DFT results

In6Te2SSe3, free-standing 2D crystal by PBE+D3(BJ) (remark: doubtful: it includes the strain energy of another functional's geometry) => energy of mixing from In2TeSe and In2SSe as such sheets -6.474 meV/atom